DFT results

| Crystal | Space group | Theory | Remark | Energy of mixing from TiAu2Ga and TiAg2Ga in the P4/mmm structure [meV/atom] |
|---|---|---|---|---|
| TiAgAuGa | P4/nmm | TM | doubtful: it includes the strain energy of another functional's geometry | -14.63 |